{"compound": "Ca1 S4 Y2", "space_group": "Pnma", "method": "HSE06 hybrid DFT", "E_form [eV atom⁻¹]": -2.33}
{"compound": "Ba2 Se4 Zr1", "space_group": "I4/mmm", "method": "r2SCAN+rVV10", "net magnetic moment μ [Bohr magnetons per atom]": 0.00}
{"compound": "La1 Pd2", "space_group": "Fd-3m", "method": "DFT (PBE)", "volume per atom [Å³/atom]": 20.4}
{"compound": "Ge1 Li2 Pb1 S4", "space_group": "I-42m", "method": "PET-MAD, harmonic, on a structure that the potential relaxed and DFT didn't", "lowest zone-center optical phonon frequency (MLIP, imaginary shown as negative) [cm^-1]": 2, "maximum phonon frequency at Γ from a machine-learned interatomic potential (no NAC) [cm^-1]": 378, "phonon ω_min over cell-doubling q (ML potential, < 0 if imaginary) [cm^-1]": -11, "wavenumber of the largest imaginary mode from a machine-learned force field (written as negative, 0 if absent) [cm^-1]": -11, "MLIP maximum phonon frequency [cm^-1]": 422}